Calculated properties

CrBO3 [R-3c] / HSE06 / calculated energy gap 4.24 eV
ordered CsSr₀.₅Ca₀.₅I₃ [Fm3̄m] / HSE06 / calculated energy gap 4.73 eV
MnVO(PO4) [P-1] / HSE06 / calculated energy gap 3.10 eV
Fr3OsO4 [I4/mmm] / r2SCAN / calculated energy gap 0.29 eV
C₁₂H₁₀CuN₂O₆ [Cc] / HSE06 / calculated energy gap 2.63 eV
Cs₈Br₃Cl₄F [C2/m] / HSE06 / calculated energy gap 5.77 eV
Y₅Ni₂Pt [I4/mcm] / r2SCAN / calculated energy gap 0.00 eV
weberite lead pyroantimonate [Ima2] / HSE06 / calculated energy gap 3.19 eV
Bi6OsO12 [R-3] / HSE06 / calculated energy gap 0.72 eV
Na2DyHoTe4 [P2/m] / HSE06 (remark: 4f levels left out) / calculated energy gap 1.78 eV
MnAlSiO₅ [Pnnm] / HSE06 / calculated energy gap 3.89 eV
AgNpTiO₆ [P3̄1c] / r2SCAN / calculated energy gap 0.53 eV